Simulation summary

formula  space group  system  functional  remark  result
Cd2HgO3  R-3m  (10-10) surface, 5.9 Å film  DFT (LDA)  -  E_vac − E_CBM 5.36 eV
ilmenite ZnSnO3  -  gold-for-tin substitution (AuSn), 1 of 8 replaced  DFT-r2SCAN  -  net spin magnetization integrated over the cell 1 μ_B; largest local spin magnetic moment μ_spin 0.353 μ_B
Mg2AuZn3  Fmmm, no. 69  neutral magnesium vacancy (VMg) (next to 4 Au, 2 Mg and 8 Zn), 36-atom supercell  DFT-r2SCAN  -  D(E) averaged from about 0.4 eV below to about 0.4 eV above E_F 0.282 states/eV per atom
Ba6Mg2In  Fmmm, no. 69  (100) facet, film thickness 12.1 Å  DFT-HSE06  -  theoretical band-gap energy 0.00 eV
V2Co2Zn  P4/mbm, no. 127  -  DFT-r2SCAN  -  elastic modulus C33 301.9 GPa; elastic modulus C44 79.62 GPa; isotropic Poisson ratio (VRH) 0.346; longitudinal wave speed c_L in a polycrystal 6.188 km/s; polycrystalline transverse sound velocity 3.005 km/s; Debye temperature from elastic wave velocities 437.6 K
Cr2Rh3Zn  P4/mmm, no. 123  (101) facet, film thickness 5.7 Å  DFT-r2SCAN  -  D(E) averaged from about 0.2 eV below to about 0.2 eV above E_F 0.994 states/eV per atom; degree of spin polarisation around E_F 66.13 %; largest local spin magnetic moment μ_spin 3.574 μ_B
YIrSi3  I4mm  Ga substituting for Si (5-fold site), 1 in 15  DFT (LDA)  doubtful: it includes the strain energy of another functional's geometry  ΔE_sub 0.35 eV
MgZr3C2  P6_3/mmc, no. 194  neutral magnesium-on-zirconium antisite defect (MgZr) (6-fold site), 36-atom supercell  DFT-r2SCAN  -  mean radial shift ⟨Δr⟩ of the defect's first neighbours (negative if inward) 0.059 angstrom; largest displacement of a host atom 0.059 angstrom
Sr2LaSbO6  P2_1/c, no. 14  neutral antimony vacancy (VSb), 40-atom supercell  DFT-PBEsol  doubtful: the cell isn't fully relaxed  net spin magnetization integrated over the cell 1.546 μ_B; largest local spin magnetic moment μ_spin 0.487 μ_B
LaPdNiSb2  P4/nmm, no. 129  (100) facet, film thickness 9.1 Å  DFT-r2SCAN  -  D(E) averaged from about 0.2 eV below to about 0.2 eV above E_F 0.550 states/eV per atom
CaHOF  Pmn2_1, no. 31  (100) facet, film thickness 10.6 Å  r2SCAN+rVV10  -  E_vac − E_CBM 1.18 eV
CrGaSe3  Cmc2_1, no. 36  two-dimensional structure, 2 monolayers  rVV10  -  largest local spin magnetic moment μ_spin 2.933 μ_B
GeSiN2O  Cc, no. 9  -  DFT-r2SCAN  -  cell volume per atom 12.8 Å³ per atom
β-Ti3Au  Pm-3n  Ni substituting for Ti, 1 in 24  MACE-MPA-0 (machine-learned potential)  -  ΔE_sub 0.26 eV
Al6N5P  P31m, no. 157  germanium-for-phosphorus substitution (GeP), 1 of 6 replaced  r2SCAN+D3(BJ)-ATM  -  net spin magnetization integrated over the cell 1 μ_B; largest local spin magnetic moment μ_spin 0.265 μ_B
VOF3  -  neutral oxygen vacancy (Vac_O) in a sheet, 40-atom supercell  DFT (LDA)  doubtful  E_vac − E_VBM 6.96 eV
ordered Ca2Mg0.5Cd0.5PAs  Cm, no. 8  -  DFT-PBEsol  -  low-frequency dielectric constant 16.9
Zr2Si  I4/mmm, no. 139  (100) facet, film thickness 3.9 Å  DFT-HSE06  doubtful: it includes the strain energy of another functional's geometry  surface formation energy 1.90 J/m^2
MnIr2Ga  Fm-3m  -  PBEsol+DMFT  -  maximum long-time d-shell magnetic moment in the paramagnetic phase 3.701 μ_B; largest instantaneous d-electron local moment 3.845 μ_B
Hf3Ta2NbC6  P-1, no. 2  neutral carbon interstitial (C_i), 24-atom supercell  DFT-HSE06  -  D(E) averaged from about 0.4 eV below to about 0.4 eV above E_F 0.192 states/eV per atom
Zr4CSb2As  P-3m1, no. 164  (11-20) facet, film thickness 3.6 Å  DFT-PBEsol  doubtful  D(E) averaged from about 0.2 eV below to about 0.2 eV above E_F 0.443 states/eV per atom
Sn2CN2O  Pccn  P substituting for O, 1 in 8  r2SCAN+rVV10  doubtful: it includes the strain energy of another functional's geometry  ΔE_sub 5.46 eV
MoCo8  I4/mmm, no. 139  -  BEEF-vdW  doubtful  net magnetic moment μ 1.03 Bohr magnetons per atom
ScCuGa2  P4/mmm, no. 123  niobium-for-scandium substitution (NbSc), 1 of 8 replaced  DFT-r2SCAN  -  D(E) averaged from about 0.4 eV below to about 0.4 eV above E_F 0.431 states/eV per atom